DFT results

Q: What does ωB97X-D3(BJ) give for the gas-phase insertion Mo((CH3)3CN)2Cl2 + SiCl2 → Mo((CH3)3CN)2(SiCl3)Cl?
A: The Mo-Cl distance (broken bond, in the product) is 3.69 Å, the Mo-Cl Mayer bond order (broken bond, in the product) is 0.06, the Mo-Si distance (new bond in the product) is 2.47 Å, the Mo-Si Mayer bond order (new bond in the product) is 0.90, the Si-Cl distance (new bond in the product) is 2.05 Å and the Si-Cl Mayer bond order (new bond in the product) is 1.16.